DFT results

CaAlSnH(0001) in P3m1, trigonal was studied in r2SCAN+rVV10, where its specific surface energy equals 0.85 J/m^2.
Within r2SCAN+rVV10, the (001) surface of CaRu2As2 in I4/mmm (another cut) is found to have a specific surface energy of 1.00 J/m^2.
Within DFT (PBE), a (10-10)-oriented surface of IrSi (iridium monosilicide) in P63/mmc, hexagonal is found to have a specific surface energy of 1.37 J/m^2.
Within DFT (r2SCAN), half-Heusler MgCuSn(331) is found to have a specific surface energy of 1.03 J/m^2.
Within DFT (r2SCAN), Nd2ZrC2Se(10-12) in P63/mmc, hexagonal (different surface termination) is found to have a specific surface energy of 1.10 J/m^2.
CdPdTe(100) in F-43m, cubic (different surface termination) was studied in DFT (PBE), where its specific surface energy equals 0.54 J/m^2.
Within r2SCAN+rVV10, Cs2YbI2F2(101) in I4/mmm, tetragonal (remark: perhaps lowered by a distortion) is found to have a specific surface energy of 0.28 J/m^2.
brown phase BaNd2CuO5(001) was studied in DFT (r2SCAN), where its specific surface energy equals 1.31 J/m^2.
Within DFT (r2SCAN), IrPtSi(212) in Pnma, orthorhombic is found to have a specific surface energy of 2.20 J/m^2.
Sr2Y2RhPd3(001) in Pmm2, orthorhombic was studied in DFT (r2SCAN), where its specific surface energy equals 0.36 J/m^2.
AcNiGe2(112) in Pmmn, orthorhombic (treated as non-magnetic) was studied in DFT (r2SCAN), where its specific surface energy equals 0.97 J/m^2.
Within DFT (PBE), the (100) surface of CsPt in Pm-3m (remark: perhaps lowered by a distortion) is found to have a specific surface energy of 0.22 J/m^2.
Within r2SCAN+rVV10, BaIn2As2(11-20) in P63/mmc, hexagonal is found to have a specific surface energy of 0.82 J/m^2.
Within DFT (r2SCAN), SrSm2S2F4(001) in P-4m2, tetragonal (different surface termination) is found to have a specific surface energy of 1.03 J/m^2.
V3AlH(100) in Pm-3m, cubic was studied in r2SCAN+rVV10, where its specific surface energy equals 2.63 J/m^2.
Within DFT (r2SCAN), BaPtP(100) in P213, cubic is found to have a specific surface energy of 0.77 J/m^2.